{"compound": "diamond-cubic Ge", "space_group": "Fd-3m", "system": "P on Ge's site next to a vacancy of Ge, at the measured lattice, charge -2, spin 1/2, about Cs symmetry, nucleus: Ge with 4 Ge at 2.46 to 2.53 Å, 2.53 Å from the atom with the most spin, mean of 2 alike", "method": "r2SCAN on HSE06 geometries", "remark": "probably depends on the cell's size; sensitive to the k-mesh; the isotropic part lacks core polarization", "⁷³Ge isotropic HF parameter a [MHz]": -27.9, "anisotropic ⁷³Ge hyperfine coupling constant b (A∥ = a + 2b) [MHz]": -3.40}
{"compound": "zinc-blende Si₀.₅Ge₀.₅", "system": "Coᵢ, an ordered alloy, charge +1, spin 1, about Td symmetry, nucleus: Ge with 4 Si at 2.40 Å, 4.86 Å from the atom with the most spin, mean of 4 alike", "method": "r2SCAN on HSE06 geometries", "remark": "the isotropic part lacks core polarization", "⁷³Ge isotropic HF parameter a [MHz]": 1.27, "anisotropic ⁷³Ge hyperfine coupling constant b (A∥ = a + 2b) [MHz]": 0.05}
{"compound": "rutile GeO₂", "system": "Ru_Ge, charge 0, spin 1, about D2h symmetry, nucleus: Ge with 6 O at 1.88 to 1.91 Å, 3.44 Å from the atom with the most spin, mean of 4 alike", "method": "HSE06", "remark": "the isotropic part lacks core polarization", "⁷³Ge isotropic HF parameter a [MHz]": 1.02, "anisotropic ⁷³Ge hyperfine coupling constant b (A∥ = a + 2b) [MHz]": -0.04}